Computed values

r²SCAN gives Zr6O2N (Pnnm, orthorhombic) a formation energy from the elements of -1.76 eV per atom.